Computed values

Calculations on Se substituting for P at an intrinsic stacking fault (ISF) on (111) in InP in F$\bar{4}$3m, #216 (net charge +1 e) with PBEsol on rescaled r²SCAN geometries (VASP) (remark: not checked against measurements; uncertain by about 0.005 eV from the potential step across the fault) yield a segregation energy (on the site nearest the fault plane, negative if bound, from the side of the polar fault on which the guest's energy is lower) of 0.009 eV and a segregation energy (on the lowest site near the fault, negative if bound, from the side of the polar fault on which the guest's energy is lower) of -0.005 eV. With r²SCAN+rVV10, we obtain for H2O adsorbed on Si(100)-(2×1), with one OH and one H on each dimer, and every OH on the same side of the row (coverage 0.85 per nm², intact) a net Bader charge on the adsorbate of 0.00 e and a vacuum level shift on adsorption of 0.30 eV. Calculations on Li on Zn's site next to N on O's site in InGaZnO4 in P2/m (Ga and Zn ordered in rows, charge -1, spin 1/2, on the O site with 2 Ga and 2 Zn at a mean 2.03 Å, about Cs symmetry, nucleus: Zn with 1 N at 1.96 Å and 3 O at 1.98 to 2.05 Å, 1.96 Å from the atom with the most spin) with DD-PBE0 on HSE06 geometries (remark: the isotropic part lacks core polarization) yield an isotropic ⁶⁷Zn hyperfine coupling a of -27.1 MHz and an axial ⁶⁷Zn hyperfine coupling b (A∥ = a + 2b) of -1.28 MHz. Calculations on tetragonal (P42/nmc) ZrO2 with Lu on 12.5% of the cation sites and compensating vacancies on 3.12% of the O sites (stress-free, one quasi-random Zr28Lu4O62 cell) with DFT (LDA) (remark: not checked against measurements) yield a calculated band gap (counting any defect levels) of 3.65 eV. With ωB97M-V//ωB97X-D3(BJ), we obtain for gas-phase HfCl$_3$⁺ production via e⁻ + Hf(SiH$_3$)Cl$_3$ → HfCl$_3$⁺ + SiH$_3$ + 2e⁻ (remark: not checked against measurements) a thermochemical threshold energy at 0 K of 10.45 eV. With DFT-HSE06, we obtain for a-InGaZnO (In:Ga:Zn = 1:4:1) with one O atom replaced by N (in place of an O atom that had three Ga nearest neighbors at 1.80, 1.81 and 2.03 Å) (remark: a learned potential made the glass; not checked against measurements, and a related check on crystals missed; one site in one model) a reaction energy of filling the O vacancy (negative if favourable) (from ½N2, charge 0 when empty and -1 when filled, Fermi level at the conduction band minimum) of 1.03 eV and a reaction energy of filling the O vacancy (negative if favourable) (from ½N2, charge +2 when empty and -1 when filled, Fermi level at the conduction band minimum) of -1.24 eV. Calculations on the gas-phase reaction SiH2I2 → SiHI2 + H with r²SCAN+rVV10//PBE0-D3(BJ) (remark: not checked against measurements) yield a reaction enthalpy at 298 K of 341.7 kJ/mol. Calculations on the second transition state in the aqueous cleavage of the In-N bond of In(OH)2(H2O)-NHIn(OH)2(H2O) (a cluster model of InN) by HCl (3 further explicit waters, etchant at 1 mol/L, its parts already together, a path on which the metal first binds the new group; at this point: In-N breaks) with ωB97M-V/SMD//B3LYP-D4 yield a In-N Wiberg bond order (bond to the leaving group) of 0.08, an intrinsic atomic orbital charge on the central In of 1.45 e and an intrinsic atomic orbital charge on the leaving N of -1.02 e. With HSE06+rVV10 on r²SCAN+rVV10 geometries, we obtain for Sn adatom on free-standing O-doped 1H-MoS$_2$ monolayer (one upper-face S replaced by O) (where the adatom comes to rest from above, 2D periodic sheet model with 81 atoms) a highest filled level relative to the vacuum (on the atom's side) of -4.58 eV and a lowest empty level relative to the vacuum (on the atom's side) of -4.21 eV. With r²SCAN+rVV10, we obtain for Pt(111) slab, initially bare, with O surface coverage of 22.5 atoms per square nanometre (A = 0.80 nm² per surface cell) (remark: a rebuilt layer, which a real surface needn't reach; r2SCAN+rVV10's magnetism here may be an artefact) a mean Bader charge (added O bonded to 3 Pt) of -0.78 e and a mean O-Pt bond length (added O bonded to 3 Pt) of 2.055 Å. Calculations on the (111) CTB in Pt$_3$Ti in Pm$\bar{3}$m, #221 with DFT-r2SCAN (remark: not checked against measurements) yield a fault energy of -42.9 mJ/m². With DFT-r2SCAN, we obtain for a Zn atom (bonded to 4 O; 3.73 Å from the defect) (the higher in coupling of 2 such) at an O vacancy holding one H (charge +1; as H on metal; the missing O was bonded to 4 Zn; nearest metals Zn at 2.0 Å, Zn at 2.0 Å, Zn at 2.0 Å, Zn at 3.0 Å and Zn at 3.4 Å) in amorphous 1:1:4 indium-gallium-zinc oxide (remark: such values missed their lab check; a learned potential made the glass) a quadrupole coupling C_Q of ⁶⁷Zn of 17.1 MHz and a field-gradient asymmetry η of 0.52. With detailed balance with unit sticking on optB88-vdW//rev-vdW-DF2, we obtain for cyclo[C(CH3)CH2CH2CH2CH] adsorbed on Ru(0001) (remark: the same calculation in rev-vdW-DF2 missed its lab check on binding energies) a log10 of the desorption rate constant in s⁻¹ (200 °C) of 3.0, a log10 of the desorption rate constant in s⁻¹ (300 °C) of 5.7 and a log10 of the desorption rate constant in s⁻¹ (400 °C) of 7.5. With r²SCAN+rVV10, we obtain for the reaction N-H* + HfI4 → N-HfI3* + HI on AlN(0001), with NH2 on three in four of the top Al atoms and NH3 on the rest (1.00 nm² cell) (remark: this method missed its lab check on barriers; the polar slab has an unscreened field) an activation barrier (from the adsorbed state) of 0.50 eV and a transition-state energy (relative to the separated reactants) of -1.19 eV. With rev-vdW-DF2 on r²SCAN+rVV10 geometries, we obtain for one Au adatom on free-standing graphene with an isolated C vacancy at a biaxial tensile strain of 2% (remark: the same calculation in r2SCAN+rVV10 missed its lab check) a binding energy (at its deepest site, against the free atom, positive if bound) of 3.12 eV, an energy relative to the free atom (at the transition state for passing through) of -1.04 eV, an energy relative to an adatom on the pristine sheet (at its deepest site) of -2.72 eV and an energy relative to an adatom on the pristine sheet (at the transition state for passing through) of -0.64 eV. Calculations on gaseous NbO2(OH)⁺ (doublet, cation of: hydroxodioxoniobium) with ωB97X-D3(BJ) yield a Hirshfeld charge on the Nb atom of 1.38 e, a least positive Hirshfeld charge on one lone O on the central Nb of -0.24 e, a most positive Hirshfeld charge on one lone O on the central Nb of -0.11 e, a Hirshfeld charge on the hydroxo ligand of -0.04 e, a Hirshfeld spin population on the Nb atom of -0.07 and a lowest Hirshfeld spin population on one lone O on the central Nb of 0.16.